Computed values

LiPd2Ag2 (space group P63/mmc), spin-orbit: if heavy; phonons alone in r2SCAN, at 300 K; phonon contribution to the electrical resistivity at 300 K at the r2SCAN level, with any spin-orbit coupling (SOC) correction included: 3.75 μΩ-cm; electron MFP at 300 K (r²SCAN, incl. SOC correction if any): 34.1 nm
A15 Ta3Sb, spin-orbit: if heavy; the Boltzmann equation for a metal (on r2SCAN's electron-phonon coupling, with PBEsol's spin-orbit correction); phonon contribution to the electrical resistivity at 300 K at the r2SCAN level, with any spin-orbit coupling (SOC) correction included: 100.41 μΩ-cm; r2SCAN electron-phonon resistivity at 300 K in the lowest-resistivity direction, including any SOC correction: 100.41 μΩ-cm; maximum-to-minimum directional resistivity ratio from r2SCAN with any spin-orbit coupling correction: 1.00; electron MFP at 300 K (r²SCAN, incl. SOC correction if any): 5.0 nm; electron Drude lifetime τD at T = 300 K from r2SCAN, with spin–orbit correction if any: 14.1 fs; line resistivity at 8 nm linewidth and 300 K (square cross-section, r2SCAN with any spin-orbit coupling correction): 134.9 μΩ-cm
Ti3Sc2YB12 (space group P6/mmm, #191), spin-orbit: if heavy; phonons alone in r2SCAN, at 300 K; phonon contribution to the electrical resistivity at 300 K at the r2SCAN level, with any spin-orbit coupling (SOC) correction included: 8.23 μΩ-cm; electron MFP at 300 K (r²SCAN, incl. SOC correction if any): 15.7 nm
Pd2Ru9Li (space group P-6m2, #187), spin-orbit: if heavy; phonons alone in r2SCAN, at 300 K; phonon contribution to the electrical resistivity at 300 K at the r2SCAN level, with any spin-orbit coupling (SOC) correction included: 13.23 μΩ-cm; electron MFP at 300 K (r²SCAN, incl. SOC correction if any): 6.3 nm
RuMoB4 (space group Pmmn, #59), spin-orbit: if heavy; phonons alone in r2SCAN, at 300 K; phonon contribution to the electrical resistivity at 300 K at the r2SCAN level, with any spin-orbit coupling (SOC) correction included: 10.89 μΩ-cm; electron MFP at 300 K (r²SCAN, incl. SOC correction if any): 15.1 nm
La2SrSi2S2 (space group R-3m, #166), spin-orbit: if heavy; phonons alone in r2SCAN, at 300 K; phonon contribution to the electrical resistivity at 300 K at the r2SCAN level, with any spin-orbit coupling (SOC) correction included: 38.19 μΩ-cm; electron MFP at 300 K (r²SCAN, incl. SOC correction if any): 7.8 nm
HfScB4 (space group P6/mmm, #191), spin-orbit: if heavy; the Boltzmann equation for a metal (on r2SCAN's electron-phonon coupling, with PBEsol's spin-orbit correction); phonon contribution to the electrical resistivity at 300 K at the r2SCAN level, with any spin-orbit coupling (SOC) correction included: 11.60 μΩ-cm; phonon-limited resistivity along the most conductive direction at 300 K: 9.93 μΩ-cm; electrical resistivity anisotropy ratio (max/min): 1.76; electron MFP at 300 K (r²SCAN, incl. SOC correction if any): 16.5 nm; electron Drude lifetime τD at T = 300 K from r2SCAN, with spin–orbit correction if any: 21.7 fs; line resistivity at 8 nm linewidth and 300 K (square cross-section, r2SCAN with any spin-orbit coupling correction): 22.8 μΩ-cm
Nb5Ba2O9 (space group P4/mmm, #123), spin-orbit: if heavy; phonons alone in r2SCAN, at 300 K; phonon contribution to the electrical resistivity at 300 K at the r2SCAN level, with any spin-orbit coupling (SOC) correction included: 23.68 μΩ-cm; electron MFP at 300 K (r²SCAN, incl. SOC correction if any): 14.2 nm
Pd2Li (space group R-3m, #166), spin-orbit: if heavy; phonons alone in r2SCAN, at 300 K; phonon contribution to the electrical resistivity at 300 K at the r2SCAN level, with any spin-orbit coupling (SOC) correction included: 5.35 μΩ-cm; electron MFP at 300 K (r²SCAN, incl. SOC correction if any): 16.6 nm
In3Ag2CuMg8 (space group P4/mmm, #123), spin-orbit: if heavy; phonons alone in r2SCAN, at 300 K; phonon contribution to the electrical resistivity at 300 K at the r2SCAN level, with any spin-orbit coupling (SOC) correction included: 7.93 μΩ-cm; electron MFP at 300 K (r²SCAN, incl. SOC correction if any): 14.5 nm
NbSc2B5 (space group Cmcm, #63), spin-orbit: if heavy; phonons alone in r2SCAN, at 300 K; phonon contribution to the electrical resistivity at 300 K at the r2SCAN level, with any spin-orbit coupling (SOC) correction included: 16.56 μΩ-cm; electron MFP at 300 K (r²SCAN, incl. SOC correction if any): 9.7 nm
Na2Ca2N (space group P-3m1), spin-orbit: if heavy; phonons alone in r2SCAN, at 300 K; phonon contribution to the electrical resistivity at 300 K at the r2SCAN level, with any spin-orbit coupling (SOC) correction included: 6.45 μΩ-cm; electron MFP at 300 K (r²SCAN, incl. SOC correction if any): 32.6 nm
ScTe2 (space group P-3m1), spin-orbit: if heavy; the Boltzmann equation for a metal (on r2SCAN's electron-phonon coupling, with PBEsol's spin-orbit correction); phonon contribution to the electrical resistivity at 300 K at the r2SCAN level, with any spin-orbit coupling (SOC) correction included: 49.37 μΩ-cm; phonon-limited resistivity along the most conductive direction at 300 K: 39.63 μΩ-cm; electrical resistivity anisotropy ratio (max/min): 2.45; electron MFP at 300 K (r²SCAN, incl. SOC correction if any): 4.3 nm; electron Drude lifetime τD at T = 300 K from r2SCAN, with spin–orbit correction if any: 7.8 fs; line resistivity at 8 nm linewidth and 300 K (square cross-section, r2SCAN with any spin-orbit coupling correction): 58.0 μΩ-cm
SnZnBaAs (space group I4/mmm, #139), spin-orbit: if heavy; the Boltzmann equation for a metal (on r2SCAN's electron-phonon coupling, with PBEsol's spin-orbit correction); phonon contribution to the electrical resistivity at 300 K at the r2SCAN level, with any spin-orbit coupling (SOC) correction included: 36.34 μΩ-cm; phonon-limited resistivity along the most conductive direction at 300 K: 24.39 μΩ-cm; electrical resistivity anisotropy ratio (max/min): 72.98; electron MFP at 300 K (r²SCAN, incl. SOC correction if any): 7.2 nm; electron Drude lifetime τD at T = 300 K from r2SCAN, with spin–orbit correction if any: 6.8 fs; line resistivity at 8 nm linewidth and 300 K (square cross-section, r2SCAN with any spin-orbit coupling correction): 41.5 μΩ-cm
CsZn2Sb2 (space group I4/mmm), spin-orbit: if heavy; the Boltzmann equation for a metal (on r2SCAN's electron-phonon coupling, with PBEsol's spin-orbit correction); phonon contribution to the electrical resistivity at 300 K at the r2SCAN level, with any spin-orbit coupling (SOC) correction included: 36.57 μΩ-cm; phonon-limited resistivity along the most conductive direction at 300 K: 24.45 μΩ-cm; electrical resistivity anisotropy ratio (max/min): 184.68; electron MFP at 300 K (r²SCAN, incl. SOC correction if any): 8.4 nm; electron Drude lifetime τD at T = 300 K from r2SCAN, with spin–orbit correction if any: 9.8 fs; line resistivity at 8 nm linewidth and 300 K (square cross-section, r2SCAN with any spin-orbit coupling correction): 34.1 μΩ-cm
Nb9O8N (space group P4/mmm, #123), spin-orbit: if heavy; phonons alone in r2SCAN, at 300 K; phonon contribution to the electrical resistivity at 300 K at the r2SCAN level, with any spin-orbit coupling (SOC) correction included: 24.08 μΩ-cm; electron MFP at 300 K (r²SCAN, incl. SOC correction if any): 7.9 nm
GaInNi3Ge (space group P-6m2, #187), spin-orbit: if heavy; phonons alone in r2SCAN, at 300 K; phonon contribution to the electrical resistivity at 300 K at the r2SCAN level, with any spin-orbit coupling (SOC) correction included: 12.60 μΩ-cm; electron MFP at 300 K (r²SCAN, incl. SOC correction if any): 9.2 nm
Zr3MgN4 (space group I4/mmm, #139), spin-orbit: if heavy; phonons alone in r2SCAN, at 300 K; phonon contribution to the electrical resistivity at 300 K at the r2SCAN level, with any spin-orbit coupling (SOC) correction included: 20.87 μΩ-cm; electron MFP at 300 K (r²SCAN, incl. SOC correction if any): 6.4 nm
MoHf2Te2 (space group I4/mmm, #139), spin-orbit: if heavy; the Boltzmann equation for a metal (on r2SCAN's electron-phonon coupling, with PBEsol's spin-orbit correction); phonon contribution to the electrical resistivity at 300 K at the r2SCAN level, with any spin-orbit coupling (SOC) correction included: 108.32 μΩ-cm; phonon-limited resistivity along the most conductive direction at 300 K: 76.29 μΩ-cm; electrical resistivity anisotropy ratio (max/min): 8.81; electron MFP at 300 K (r²SCAN, incl. SOC correction if any): 3.3 nm; electron Drude lifetime τD at T = 300 K from r2SCAN, with spin–orbit correction if any: 6.8 fs; line resistivity at 8 nm linewidth and 300 K (square cross-section, r2SCAN with any spin-orbit coupling correction): 92.9 μΩ-cm
Zr2O (space group Pnnm, #58), spin-orbit: if heavy; phonons alone in r2SCAN, at 300 K; phonon contribution to the electrical resistivity at 300 K at the r2SCAN level, with any spin-orbit coupling (SOC) correction included: 34.88 μΩ-cm; electron MFP at 300 K (r²SCAN, incl. SOC correction if any): 6.6 nm
VTi2MgLiC2O3 (space group R3m, #160), spin-orbit: if heavy; phonons alone in r2SCAN, at 300 K; phonon contribution to the electrical resistivity at 300 K at the r2SCAN level, with any spin-orbit coupling (SOC) correction included: 77.38 μΩ-cm; electron MFP at 300 K (r²SCAN, incl. SOC correction if any): 3.7 nm
HgAgPd2 (space group I4/mmm, #139), spin-orbit: if heavy; the Boltzmann equation for a metal (on r2SCAN's electron-phonon coupling, with PBEsol's spin-orbit correction); phonon contribution to the electrical resistivity at 300 K at the r2SCAN level, with any spin-orbit coupling (SOC) correction included: 2.51 μΩ-cm; r2SCAN electron-phonon resistivity at 300 K in the lowest-resistivity direction, including any SOC correction: 1.99 μΩ-cm; maximum-to-minimum directional resistivity ratio from r2SCAN with any spin-orbit coupling correction: 1.45; electron MFP at 300 K (r²SCAN, incl. SOC correction if any): 56.3 nm; Drude relaxation time at 300 K: 50.0 fs; line resistivity at 8 nm linewidth and 300 K (square cross-section, r2SCAN with any spin-orbit coupling correction): 16.7 μΩ-cm
Al3NiSc3Ge2 (space group P-62m, #189), spin-orbit: if heavy; phonons alone in r2SCAN, at 300 K; phonon contribution to the electrical resistivity at 300 K at the r2SCAN level, with any spin-orbit coupling (SOC) correction included: 34.26 μΩ-cm; electron MFP at 300 K (r²SCAN, incl. SOC correction if any): 6.9 nm
Zn13La (space group Fm-3c, #226), spin-orbit: if heavy; phonons alone in r2SCAN, at 300 K; phonon contribution to the electrical resistivity at 300 K at the r2SCAN level, with any spin-orbit coupling (SOC) correction included: 18.93 μΩ-cm; electron MFP at 300 K (r²SCAN, incl. SOC correction if any): 11.5 nm
IrRhSc2 (space group P4/mmm, #123), spin-orbit: if heavy; the Boltzmann equation for a metal (on r2SCAN's electron-phonon coupling, with PBEsol's spin-orbit correction); phonon contribution to the electrical resistivity at 300 K at the r2SCAN level, with any spin-orbit coupling (SOC) correction included: 4.81 μΩ-cm; r2SCAN electron-phonon resistivity at 300 K in the lowest-resistivity direction, including any SOC correction: 4.78 μΩ-cm; maximum-to-minimum directional resistivity ratio from r2SCAN with any spin-orbit coupling correction: 1.02; electron MFP at 300 K (r²SCAN, incl. SOC correction if any): 54.9 nm; electron Drude lifetime τD at T = 300 K from r2SCAN, with spin–orbit correction if any: 75.3 fs; line resistivity at 8 nm linewidth and 300 K (square cross-section, r2SCAN with any spin-orbit coupling correction): 28.9 μΩ-cm
Mg4PdCu (space group I422), spin-orbit: if heavy; phonons alone in r2SCAN, at 300 K; phonon contribution to the electrical resistivity at 300 K at the r2SCAN level, with any spin-orbit coupling (SOC) correction included: 6.20 μΩ-cm; electron MFP at 300 K (r²SCAN, incl. SOC correction if any): 18.1 nm
ScMgNiGa2Al10 (space group P4mm), spin-orbit: if heavy; phonons alone in r2SCAN, at 300 K; phonon contribution to the electrical resistivity at 300 K at the r2SCAN level, with any spin-orbit coupling (SOC) correction included: 9.65 μΩ-cm; electron MFP at 300 K (r²SCAN, incl. SOC correction if any): 14.9 nm
Ta4C3 (space group P63/mmc), spin-orbit: if heavy; the Boltzmann equation for a metal (on r2SCAN's electron-phonon coupling, with PBEsol's spin-orbit correction); phonon contribution to the electrical resistivity at 300 K at the r2SCAN level, with any spin-orbit coupling (SOC) correction included: 32.83 μΩ-cm; r2SCAN electron-phonon resistivity at 300 K in the lowest-resistivity direction, including any SOC correction: 26.24 μΩ-cm; maximum-to-minimum directional resistivity ratio from r2SCAN with any spin-orbit coupling correction: 2.51; electron MFP at 300 K (r²SCAN, incl. SOC correction if any): 8.7 nm; electron Drude lifetime τD at T = 300 K from r2SCAN, with spin–orbit correction if any: 16.2 fs; line resistivity at 8 nm linewidth and 300 K (square cross-section, r2SCAN with any spin-orbit coupling correction): 48.7 μΩ-cm
Mo4P3Te2 (space group R3m, #160), spin-orbit: if heavy; the Boltzmann equation for a metal (on r2SCAN's electron-phonon coupling, with PBEsol's spin-orbit correction); phonon contribution to the electrical resistivity at 300 K at the r2SCAN level, with any spin-orbit coupling (SOC) correction included: 26.83 μΩ-cm; phonon-limited resistivity along the most conductive direction at 300 K: 17.92 μΩ-cm; electrical resistivity anisotropy ratio (max/min): 266.22; electron MFP at 300 K (r²SCAN, incl. SOC correction if any): 10.6 nm; electron Drude lifetime τD at T = 300 K from r2SCAN, with spin–orbit correction if any: 20.5 fs; line resistivity at 8 nm linewidth and 300 K (square cross-section, r2SCAN with any spin-orbit coupling correction): 29.8 μΩ-cm
NbTiSi2Te2 (space group P4mm, #99), spin-orbit: if heavy; the Boltzmann equation for a metal (on r2SCAN's electron-phonon coupling, with PBEsol's spin-orbit correction); phonon contribution to the electrical resistivity at 300 K at the r2SCAN level, with any spin-orbit coupling (SOC) correction included: 31.69 μΩ-cm; r2SCAN electron-phonon resistivity at 300 K in the lowest-resistivity direction, including any SOC correction: 21.72 μΩ-cm; maximum-to-minimum directional resistivity ratio from r2SCAN with any spin-orbit coupling correction: 17.66; electron MFP at 300 K (r²SCAN, incl. SOC correction if any): 7.9 nm; electron Drude lifetime τD at T = 300 K from r2SCAN, with spin–orbit correction if any: 16.9 fs; line resistivity at 8 nm linewidth and 300 K (square cross-section, r2SCAN with any spin-orbit coupling correction): 39.0 μΩ-cm
Y2AlSi (space group Amm2), spin-orbit: if heavy; phonons alone in r2SCAN, at 300 K; phonon contribution to the electrical resistivity at 300 K at the r2SCAN level, with any spin-orbit coupling (SOC) correction included: 37.40 μΩ-cm; electron MFP at 300 K (r²SCAN, incl. SOC correction if any): 5.6 nm
Cu3TiSi (space group P4/nmm, #129), spin-orbit: if heavy; phonons alone in r2SCAN, at 300 K; phonon contribution to the electrical resistivity at 300 K at the r2SCAN level, with any spin-orbit coupling (SOC) correction included: 10.40 μΩ-cm; electron MFP at 300 K (r²SCAN, incl. SOC correction if any): 13.0 nm